SiCl₃ (R-3, #148), at 1.5 gigapascals; HSE06+D3; change in volume -15.42 %
Y₄Al₅Zn (Amm2, #38), uniaxial strain ε = +1% along [100]; MACE-MPA-0 (machine-learned potential); volume 22.1 Å³ per atom
CeAu₂P₂ (I4/mmm, #139); PET-OMat-S (machine-learned potential); lowest optical phonon at the zone centre (negative if imaginary) -33.01 cm⁻¹
Hf2InN (R-3m), +2% uniaxial strain along [11-20], other dimensions held; DFT (r2SCAN); mean distance to the nearest neighbour 2.448 Å; shortest distance from N to its first shell of neighbours 2.232 Å; longest distance from N to its first shell of neighbours 2.259 Å